| Crystal | Case | Functional | Remark | Quadrupole coupling C_Q of ⁷¹Ga [MHz] |
|---|---|---|---|---|
| a-In–Ga–Zn–O with cation ratio In:Ga:Zn = 1:4:1 | Ga atom (bonded to 4 O; 3.76 Å from the defect) at an O vacancy holding one H (charge +1; as H on metal; the missing O was bonded to 2 Ga and 1 Zn; nearest metals Ga at 1.7 Å, Ga at 2.2 Å, Zn at 2.7 Å, Ga at 2.9 Å and Ga at 3.5 Å) | LAK on r2SCAN geometries | such values missed their lab check; a learned potential made the glass; the sign means little, as η is near 1 | 19.1 |
| amorphous InGaZnO4 | Ga atom (bonded to 4 O; 3.54 Å from the defect) at interstitial H (charge +1; as a hydroxyl; nearest metals Ga at 2.6 Å, In at 2.7 Å, In at 2.7 Å, Ga at 3.0 Å and Zn at 3.4 Å) | LAK on r2SCAN geometries | such values missed their lab check; a learned potential made the glass; includes a lasting rearrangement of the glass | -9.0 |